compound & symmetry & system & theory & remark & result \\
\hline
wurtzite GaN & P63mc & vacancy of Ga next to interstitial H, net spin 1 μB at charge -1 and 0 μB at charge -2 & DD-r²SCAN & from an extrapolated curve; such barriers missed their lab check, and real ones can be far lower & classical capture barrier from the configuration-coordinate curves (hole capture at charge -2) 1.15 eV \\
monoclinic HfO$_{2}$ & P2$_{1}$/c, no. 14 & Rh$_{Hf}$ center, total magnetic moment 1 μB for q = -2 and 0 μB for q = -3, metastable configuration at q = -3 & DD-r²SCAN & a lower electronic state was found; one vibration describes it poorly; such barriers missed their lab check, and real ones can be far lower & classical capture barrier from the configuration-coordinate curves (electron capture at charge -2) 0.13 eV; Marcus capture barrier (electron capture at charge -2) 0.08 eV \\
β-Si$_{3}$N$_{4}$ & P6$_{3}$/m, no. 176 & Ir$_{i}$ center, total magnetic moment 1 μB for q = -2 and 0 μB for q = -3, metastable configuration at q = -2 & HSE06 & one charge is never the lowest (negative U); the carrier changes its orbital on the way; such barriers missed their lab check, and real ones can be far lower & classical capture barrier from the configuration-coordinate curves (electron capture at charge -2) 0.10 eV; Marcus capture barrier (electron capture at charge -2) 0.14 eV; Marcus capture barrier (hole capture at charge -3) 1.53 eV \\